Simulation summary

| Compound | Space group | Functional | Average distance from Ni to its 5 nearest neighbors [Å] | Average distance from Cu to its 5 nearest neighbors [Å] |
|---|---|---|---|---|
| NiCuGe3O8 | Cm | HSE06 | 2.045 | 2.040 |